Compound, Symmetry, System, Theory, Remark, Result
wurtzite-type GaN with antimony substituted on 16.7% of the cation sites, -, "stress-free, one quasi-random Ga40Sb8N48 cell", HSE06 hybrid DFT, not checked against measurements, electromechanical coupling coefficient k_t² 0.1 %
the reaction Mo(NH)Cl3* → MoNCl3* + H* on Mo/N-terminated β-Mo2N(001), -, -, rev-vdW-DF2, this method missed its lab check; the program warned about an electronic state, activation energy (Ea) relative to the adsorbed reactant state 1.06 eV
cleavage of the Ge-O bond in the Ge model cluster GeH₂(GeH₃)-OH by aqueous H₃PO₄, -, "3 further explicit waters, etchant at 1 mol/L, associative path", LC-ωPBE-D3(BJ)/SMD//B3LYP-D4, this method missed its lab check; the change with temperature is unreliable, log10 of the pseudo-first-order Eyring rate constant per bond in s⁻¹ at 80 °C and 1 mol/L etchant 4.5; log10 of the pseudo-first-order Eyring rate constant per bond in s⁻¹ at 160 °C and 1 mol/L etchant 4.3
monoclinic hafnium oxide, #14, "Al–Sn defect pair (Al_Hf–Sn_Hf), charge -3", r2SCAN meta-GGA, "such values missed their lab check, which had only other elements", "Hf 4f XPS binding energy shift from the pristine host (initial-state approximation, one atom 2.9 Å away from the defect center) -0.84 eV; Hf 4f XPS binding energy shift from the pristine host (initial-state approximation, one atom 3.0 Å away from the defect center) -0.68 eV"
low-density amorphous SiO₂ network, -, "one HF molecule, at one cell's bottleneck, in a ring of 11 Si and 11 O atoms, centred 2.77 Å from the nearest atom of the undisturbed glass, closest contact H to O 1.93 Å", r2SCAN on r2SCAN+rVV10 geometries, "not checked against measurements; the glass is a bond-switching model; one of the path's saddles is unconfirmed, so the barrier may be too low; a lower path may be missing", "bottleneck energy of the easiest permeation path through the glass, relative to the permeant in vacuum -0.15 eV; energy barrier for diffusion along the easiest path through the glass (highest point minus lowest-energy site) 0.26 eV"
CH₂NH₂ on the Co/Si-terminated (100) surface of CoSi, -, -, optB88-vdW//rev-vdW-DF2, the same calculation in rev-vdW-DF2 missed its lab check, "formation energy relative to CH₄(g), NH₃(g) and H₂(g) 0.21 eV"
Ta₂Co, #140, r2SCAN structure, r2SCAN + SOC + Boltzmann transport with a constant mean free path, the same calculation in r2SCAN missed its lab check, Hall carrier concentration nH at 295 K (from the magnitude of the mean RH) 8.05 ×10²² cm⁻³; μH/λ at 295 K (mean free path λ in nm) 0.581 cm²/Vs
a 4-layer stack of MoSe2 in AbA BcB CbC BcB stacking, -, "sites lettered from the bottom, anions in capitals", rev-vdW-DF2, not checked against measurements, "interlayer gap d between layers 1 and 2 from the bottom, measured between facing atomic planes 3.154 angstrom; interlayer gap d between layers 2 and 3 from the bottom, measured between facing atomic planes 3.164 angstrom; interlayer gap d between layers 3 and 4 from the bottom, measured between facing atomic planes 3.163 angstrom"
interstitial Al in OSG (SiCOH) (a quarter of bridging linkages CH₂), -, Fermi level at mid-gap, r2SCAN meta-GGA, not checked against measurements; the glass is a bond-switching model, lowest-energy charge state 1 e
unimolecular decomposition of CFClI(g) to CFI(g) and Cl(g), -, -, CCSD(T)//ωB97X-D3(BJ), not checked against measurements, 0 K bond dissociation energy 2.62 eV
A-type lanthanum oxide, -, "H–O defect pair (Hᵢ–Oᵢ), charge +1, on the O site with 6 La at 2.73 Å, atom: O with 1 H at 0.98 Å, 6 La at 2.74 to 2.99 Å and 1 O at 3.40 Å, 1.0 Å from the defect", PBEsol ΔSCF on r2SCAN geometries, such values missed their lab check, O 1s XPS chemical shift vs. the equivalent site in the defect-free crystal 2.67 eV; O 1s XPS chemical shift vs. the mean of all oxygen sites in the defect-free crystal 2.41 eV
TiHNF on the N/Ti-terminated (100) surface of TiN, -, -, rev-vdW-DF2, this method missed its lab check, formation energy w.r.t. Ti(s) + HF(g) + NH₃(g) + H₂(g) -2.56 eV
MoSi₂ (molybdenum disilicide), #139, Si-site Cl, r2SCAN meta-GGA, not checked against measurements, "E_f − E_f,min for Cl sites, Mo-rich limit bounded by zero native defect formation energy 0.00 eV; E_f − E_f,min for Cl sites, Si-rich limit bounded by zero native defect formation energy 2.58 eV; relative formation energy of Cl (most stable site = 0) at chemical potentials midway between the two limits 0.00 eV"
gaseous Mo(cod)(CO)2⁺, -, "doublet, cation of: dicarbonyl(1,5-cyclooctadiene)molybdenum", ωB97X-D3(BJ), -, zero point energy (ZPE) 5.474 eV
formation of [Pd(C₂H₃N₃)(H₂O)₃]²⁺ from [Pd(H₂O)₄]²⁺ and C₂H₃N₃ in aqueous solution with release of H₂O, -, "ligand, in any protonation state: 1,2,4-triazole", r2SCAN-D4/SMD//B3LYP-D4 with 12 explicit outer waters, the same calculation in ωB97M-V/SMD missed its lab check; the method's mean absolute error on like measurements is 1.9 log units; a structure keeps a stray imaginary mode, log10 of the stability constant at 25 °C 9.7
"PH3 adsorbed on W(110), with half a layer of O in threefold hollows (2×1)", -, "coverage 0.88 per nm², intact", RPBE, "at best metastable, as a reacted form is lower in r2SCAN+rVV10", shortest bond from adsorbate P to surface W 2.53 angstrom
F on O's site in amorphous In-Ga-Zn oxide (In:Ga:Zn = 2:1:2), -, "at an O site originally bonded to Zn at 1.98 Å, In at 2.08 Å, In at 2.09 Å, Fermi level at the conduction band minimum, against ½F2 and ½O2", HSE06 (relaxed in HSE06), a learned potential made the glass; not checked against measurements; one site in one model, energy required to form the defect in charge state +1 -1.34 eV; energy required to form the defect in charge state -1 0.20 eV
Rh (rhodium), #225, "in tension along [210], other stresses relaxed", r2SCAN meta-GGA, -, transverse strain ε⊥ orthogonal to [001] and the load under an applied tensile strain of 11.2% -1.3 %; transverse strain ε⊥ orthogonal to [001] and the load under an applied tensile strain of 12.5% -1.3 %
InGaZnO₄ (IGZO), #10, "Ga-site Co, Ga and Zn ordered in rows, charge 0, spin 2, about Cs symmetry, nucleus: O with 1 Co at 1.91 Å, 2 Zn at 1.98 Å and 1 Ga at 2.10 Å, 1.91 Å from the atom with the most spin", DD-PBE0 on HSE06 geometries, -, "isotropic hyperfine parameter a for ¹⁷O -15.4 MHz; axial component of the ¹⁷O hyperfine tensor, (A∥ − A_iso)/2 -4.13 MHz; nuclear quadrupole coupling constant of ¹⁷O 2.46 MHz; Voronoi spin population of the atom 0.160 electrons"
the third transition state in the aqueous cleavage of the Ga-O bond of Ga(OH)2(H2O)-OGa(OH)2(H2O) (a cluster model of Ga2O3) by H2O2 (keeping its O-O bond), -, "3 further explicit waters, etchant at 1 mol/L, a path on which the metal first binds the new group; at this point: Ga-O breaks", ωB97M-V/SMD//B3LYP-D4, -, Wiberg bond index of the Ga–O bond to the leaving group 0.12; intrinsic atomic orbital (IAO) charge on the Ga center 1.34 e; leaving O atom charge (IAO) -0.88 e
a free-standing (101) film of 8 cation layers cut from polar orthorhombic (Pca21) ZrO2, -, "polar axis c, with 1 HCl taken up on each face per 37 Å² cell, faces named by its polarization as cut", PBEsol on r2SCAN+rVV10 geometries, "not checked against measurements; the film left that phase as it relaxed, and what it became depends on the search; sensitive to the arrangement of H", vacuum level of the positively polarized surface relative to the negatively polarized surface 0.81 eV
Co substituting for Ir at the Σ3 (112)[11̄0] symmetric tilt grain boundary in IrAl with the CsCl structure, -, one solute atom per 0.88 nm², DFT (PBEsol), not checked against measurements, "minimum segregation energy over all sites, relative to a substitutional site in bulk IrAl (negative if bound) 0.01 eV"
gaseous FeI3, -, name: iron triiodide, binary-encounter-Bethe (BEB) theory on Hartree-Fock orbitals with an ωB97M-V threshold, not checked against measurements; Hartree-Fock's electronic state may differ from DFT's, "electron-impact ionization rate constant (Maxwellian EEDF, Te = 2 eV) 7.6e-16 m³/s; electron-impact ionization rate constant (Maxwellian EEDF, Te = 3 eV) 5.9e-15 m³/s; electron-impact ionization rate constant (Maxwellian EEDF, Te = 5 eV) 3.5e-14 m³/s; electron-impact ionization rate constant (Maxwellian EEDF, Te = 10 eV) 1.5e-13 m³/s"
CH₃CHCH₂(a) → CH₃CHCH(a) + H(a) on the Si-terminated (101̄2) face of NbSi₂, -, -, RPBE//rev-vdW-DF2, -, activation energy (Ea) relative to the adsorbed reactant state 0.85 eV; energy of the activated complex relative to the reactant in the gas phase 0.62 eV
3C-silicon carbide, #216, "As interstitial, charge +1, 2 unpaired electrons", r2SCAN meta-GGA, -, interatomic separation r(As-Si) for the 3 Si atoms closest to As 2.21 angstrom; As–Si stretching force constant for the 3 nearest Si neighbors 14.2 eV/Å²; As–Si distance (4th nearest Si atom) 2.23 angstrom; spring constant along the line from arsenic to the 4th closest silicon atom 13.0 eV/Å²
the gas-phase dissociative ionization e⁻ + AlMe2(NEt2) → AlMe2⁺ + NEt2 + 2 e⁻, -, -, r2SCAN-D4//ωB97X-D3(BJ), not checked against measurements, reaction threshold energy from thermochemistry at 0 K 9.98 eV
*RhCl(CO)₂ + *AlI₃ → *AlClI₃ + *Rh(CO)₂ on the mixed Al/Rh-terminated RhAl(110) surface, -, -, RPBE//rev-vdW-DF2, "close to its periodic image, so may depend on the cell's size; no saddle, as the path falls straight to the products", Ea along the proposed path (from separately adsorbed reactants) 1.85 eV
tetragonal (P42/nmc) ZrO2 with La on 6.25% of the cation sites and compensating vacancies on 1.56% of the O sites, -, "clamped to the polar phase's (111) plane at -2% biaxial strain, in its own lowest orientation, one quasi-random Zr30La2O63 cell", r2SCAN meta-GGA, "the same calculation in r2SCAN+rVV10 missed its lab check; the tetragonal cell is distorted, and is tetragonal only on average; functionals disagree widely", "one third of the trace of the static dielectric tensor at fixed strain 50.2; strain-clamped static relative permittivity normal to the film, c axis at about 55° to the normal 63.5; lowest principal static κ at fixed strain 20.5; ε2^S (static, ε1^S ≤ ε2^S ≤ ε3^S, principal values) 46.9; largest principal static εr at constant strain 83.1"
reaction Ru(O)H(g) + e⁻ → RuO⁺(g) + H(g) + 2e⁻, -, -, PBE0-D3(BJ)//ωB97X-D3(BJ), not checked against measurements; a ground state's spin is unsure, reaction threshold energy from thermochemistry at 0 K 11.48 eV
CH₂C(C)C(CH₂)CH₂* + O* -> CH₂C(C)C(CH)CH₂* + OH* on Ru (101̄5), -, -, optB88-vdW//rev-vdW-DF2, not checked against measurements, ΔE_rxn (species adsorbed separately) 0.22 eV
non-crystalline Ga₂O₃, -, "O atom (bonded to 3 Ga; 3.01 Å from the defect) (the higher in coupling of 2 such) at an O vacancy holding two H (charge 0; as two H on metals; the missing O was bonded to 3 Ga; nearest metals Ga at 1.8 Å, Ga at 1.8 Å, Ga at 2.5 Å, Ga at 3.1 Å and Ga at 3.5 Å)", r2SCAN meta-GGA, such values missed their lab check; a learned potential made the glass, ¹⁷O quadrupolar coupling constant C_Q 6.22 MHz; quadrupolar asymmetry 0.56
Kr + Zr system (two neutral atoms in free space), -, "lowest electronic state found, spin-unrestricted", scalar-relativistic r2SCAN, -, net number of unpaired electrons at 2.2 Å 4; net number of unpaired electrons at 2.4 Å 4; net number of unpaired electrons at 2.6 Å 4; net number of unpaired electrons at 2.8 Å 4; net number of unpaired electrons at 3 Å 4